Computed values

When Ag₃SeF₂ (Immm) is calculated with r²SCAN, the V_zz(Se) is -17.1 ×10²¹ V/m², the (V_xx − V_yy)/V_zz at the Se site is 0.79, the V_zz(F) is -2.98 ×10²¹ V/m² and the (V_xx − V_yy)/V_zz at the F site is 0.49. We ran r²SCAN on Hf4C2PS (P-6m2) and found that its ε_2^inter(3 eV) is 15 and its ε_2^inter(5 eV) is 8.8. When Sr₅Hf₃F₂₂ (P2₁2₁2) is calculated with r²SCAN, the Hf 5d orbital occupancy per atom is 1.4, the DOS-weighted average of E − E_VBM over occupied Hf 5d states is -3.05 eV, the F 2p orbital occupancy per atom is 5.6 and the DOS-weighted average of E − E_VBM over occupied F 2p states is -1.62 eV. When CrPd₃H (Pm3̄m) is calculated with r²SCAN, the DOS at E_F is 0.58 per eV per atom. We ran r²SCAN on Sc₄PdZnGa₂ (R3̄m) and found that its Sc 3d projected DOS at the Fermi level (states/eV per Sc atom) is 0.65, its Pd 4d projected DOS at the Fermi level (states/eV per Pd atom) is 0.21, its Zn 3d projected DOS at the Fermi level (states/eV per Zn atom) is 0.009, its Ga 4s projected DOS at the Fermi level (states/eV per Ga atom) is 0.013 and its Ga 4p projected DOS at the Fermi level (states/eV per Ga atom) is 0.15. We ran r²SCAN on ZrCoZn₁₁ (C2/m) and found that its total magnetic moment per atom is 0.10 μB per atom. When Pd₇In (I4/mmm) is calculated with r²SCAN, the ρλ along the worst axis is 13.5 ×10⁻¹⁶ Ω m². When Ca₂GaBr (P2₁/m) is calculated with r2SCAN+rVV10, the Ca 3d projected DOS at the Fermi level (states/eV per Ca atom) is 0.16, the Ga 4s projected DOS at the Fermi level (states/eV per Ga atom) is 0.010, the Ga 4p projected DOS at the Fermi level (states/eV per Ga atom) is 0.11 and the Br 4p projected DOS at the Fermi level (states/eV per Br atom) is 0.009. We ran r²SCAN on YRh₄Zn₈ (I4/mmm) and found that its DOS at E_F is 0.32 per eV per atom. When RhZr₆Br₁₅ (Im3̄m) is calculated with r2SCAN with spin–orbit coupling, the spin-splitting coefficient α_CB is 0.00 eV Å. When Ca₂Ni₄PdAs₃ (P4̄m2) is calculated with r²SCAN, the hyperbolic bandwidth is 0.00 eV and the interband ε_2 averaged over 800–2500 nm is 24. We ran r²SCAN on CaBi2O4 (Fdd2) and found that its Pugh's ductility index (B/G) is 2.97, its compressional wave velocity is 4.03 km s⁻¹, its v_t is 1.94 km s⁻¹, its average sound speed v_avg is 2.18 km s⁻¹, its T_D is 255 K and its minimum phonon thermal conductivity is 0.68 W/m·K. We ran r²SCAN on K3UO2F5 (I41/a) and found that its mean K Bader volume is 19.5 Å³, its mean U Bader volume is 13.9 Å³, its mean O Bader volume is 18.5 Å³ and its mean F Bader volume is 15.8 Å³. We ran r²SCAN on Nb₂CuIn (P4/mmm) and found that its reflectivity for light of wavelength 450 nm is 55 %, its reflectivity for light of wavelength 550 nm is 49 %, its reflectivity for light of wavelength 633 nm is 51 % and its reflectivity for light of wavelength 650 nm is 52 %. We ran r²SCAN on Zr₃NiRu₂ (P4/mmm) and found that its mean Zr Bader volume is 13.5 Å³, its mean Ni Bader volume is 18.1 Å³ and its mean Ru Bader volume is 21.7 Å³. When Ti₄Fe₂In₅ (P2/m) is calculated with r²SCAN, the mean Ti Bader volume is 11.9 Å³, the mean Fe Bader volume is 16.7 Å³ and the mean In Bader volume is 24.0 Å³. When Ag₂AlTe₃ (Cc) is calculated with r2SCAN+rVV10, the E_f is -0.23 eV per atom. When La₃Ni₄Sn₂ (C2/m) is calculated with r²SCAN, the E_f is -0.50 eV per atom. We ran r²SCAN on MgCd₂TeO₆ (P2₁/c) and found that its distance to the convex hull is 0.0 meV per atom, its cohesive energy is 3.98 eV per atom, its mass density is 6.84 g/cm^3 and its ΔE_f with SOC is -1.651 eV per atom. When Rb₄CdPu₃O₁₂ (Im3̄m) is calculated with r2SCAN+U, the Pu 5f orbital occupancy per atom is 4.7, the DOS-weighted average of E − E_VBM over occupied Pu 5f states is -2.04 eV, the O 2p orbital occupancy per atom is 4.6 and the DOS-weighted average of E − E_VBM over occupied O 2p states is -2.44 eV. We ran r²SCAN on YSc₅Ni₄ (P4/mmm) and found that its wavelength of the dip in R(λ) is 450 nm and its reflectivity at the dip is 36 %. When Hf₂PdH₂ (I4/mmm) is calculated with r²SCAN, the ρλ along the worst axis is 9.01 ×10⁻¹⁶ Ω m². We ran r2SCAN+rVV10 on RaMnSbF (P4/nmm) and found that its V_zz(Ra) is 5.78 ×10²¹ V/m², its (V_xx − V_yy)/V_zz at the Ra site is 0.00, its V_zz(Mn) is 1.30 ×10²¹ V/m², its (V_xx − V_yy)/V_zz at the Mn site is 0.00, its magnitude of the Mn quadrupole coupling constant is 10.4 MHz and its position of the highest-frequency peak in the manganese NQR spectrum is 3.11 MHz. We ran r2SCAN+rVV10 on Ba₂IrN (P4/mmm) and found that its 400–700 nm absorption cross section per volume of a sphere in water in the small-particle limit is 25 μm²/μm³ and its 700–1350 nm absorption cross section per volume of a sphere in water in the small-particle limit is 9.7 μm²/μm³.